* BAlAsSb [P3m1, No. 156]: DFT (LDA) (remark: doubtful: it includes the strain energy of another functional's geometry) E_f 0.36 eV atom⁻¹